First-principles data

| Crystal | Functional | Remark | log10(k_1/s⁻¹), forward step, T = 200 °C | log10(k_1/s⁻¹), forward step, T = 300 °C | log10(k_1/s⁻¹), forward step, T = 400 °C | log₁₀(k_−1/s⁻¹), reverse step, per site with θ = 1 for each reacting adsorbate, T = 300 °C |
|---|---|---|---|---|---|---|
| Rh(CF3C(O)CC(CF3)O)(CO)2(ads) → Rh(CO)2(ads) + CF3C(O)CC(CF3)O(ads) on Rh(211) | harmonic transition-state theory on r2SCAN+rVV10//rev-vdW-DF2 | the same calculation in rev-vdW-DF2 missed its lab check on barriers; the barrier may be too low, as DFT didn't follow the whole path; the slab's lower magnetic state isn't used | 5.8 | 7.1 | 8.0 | 5.2 |